When a Mo atom occupying an As lattice site (Mo$_{As}$) in As$_2$Se$_3$ (No. 12) (4i site, CN = 6 (Se), mean d = 2.68 Å) is calculated with r²SCAN+rVV10 (remark: this charge state isn't settled), the nearest-neighbor Mo-Se distance (charge state +3) is 2.35 Å, the off-center displacement of Mo (charge state +3) is 0.04 Å, the nearest-neighbor Mo-Se distance (charge state +1) is 2.55 Å, the off-center displacement of Mo (charge state +1) is 0.14 Å, the nearest-neighbor Mo-Se distance (charge state 0) is 2.58 Å and the off-center displacement of Mo (charge state 0) is 0.16 Å.
We ran r²SCAN+rVV10 on Mo in an interstitial position (Mo$_{i}$) in gamma-InSe (No. 160) (remark: this charge state isn't settled) and found that its nearest-neighbor Mo-Se distance (charge state +3) is 2.69 Å, its nearest-neighbor Mo-Se distance (charge state +2) is 2.69 Å, its nearest-neighbor Mo-Se distance (charge state +1) is 2.71 Å and its nearest-neighbor Mo-In distance (charge state -1) is 2.71 Å.
When Mo-for-Hf substitution in a freestanding 1T-phase HfSe$_2$ monolayer is calculated with HSE06 (remark: a carrier spreads over the cell; such sites, shapes and spins missed their lab check), the Mo–Se bond length to the nearest neighbor (q = 0) is 2.65 Å and the Bader charge of the Mo atom in charge state 0 is 1.20 e.
When a Mo atom occupying a Ge lattice site (Mo$_{Ge}$) in alpha-GeSe is calculated with r²SCAN+rVV10 (remark: this charge state isn't settled), the nearest-neighbor Mo-Se distance (charge state +1) is 2.56 Å, the off-center displacement of Mo (charge state +1) is 0.81 Å, the nearest-neighbor Mo-Se distance (charge state 0) is 2.55 Å, the off-center displacement of Mo (charge state 0) is 0.90 Å, the nearest-neighbor Mo-Ge distance (charge state -1) is 2.51 Å and the off-center displacement of Mo (charge state -1) is 0.93 Å.
When Mo in an interstitial position (Mo$_{i}$) in hexagonal CdSe is calculated with r²SCAN+rVV10, the nearest-neighbor Mo-Se distance (charge state +3) is 2.74 Å, the nearest-neighbor Mo-Se distance (charge state +2) is 2.76 Å and the nearest-neighbor Mo-Se distance (charge state +1) is 2.80 Å.